LAK on r2SCAN geometries gives an O atom (bonded to 1 In and 3 Zn; to 1 In and 2 Zn without the defect; 3.90 Å from the defect) at interstitial H (charge +1; as a hydroxyl; nearest metals Zn at 2.3 Å, Zn at 2.4 Å, Ga at 2.8 Å, Zn at 3.1 Å and Ga at 3.2 Å) in In-Ga-Zn oxide (amorphous, 1:1:2 metal atomic ratio) (remark: such values missed their lab check; a learned potential made the glass) an oxygen-17 quadrupolar coupling C_Q of 3.01 MHz.
r2SCAN+rVV10 gives the etch step O3(g) → O (on 1 S) + O2 (near the surface, with no covalent bond to it) (O3 breaking its O-O bond) on 1L-WS<sub>2</sub> (simulation cell with a 1.39 nm² cross-section parallel to the surface) a ZPE correction to the activation energy from the adsorbed state of -0.05 eV, a zero-point vibrational energy correction to the TS energy, with separated reactants as the zero of energy of -0.01 eV and a ZPVE correction to the adsorption energy before reaction of 0.04 eV.